Q: What does DFT (r2SCAN) give for Ac2AsH3 (space group C2/m)?
A: The mean electron mass is 0.41 m_e.

Task: estimate the DFT (r2SCAN) result for La2Nd2O4Se3 (space group Amm2).
Answer: mean electron mass 0.26 m_e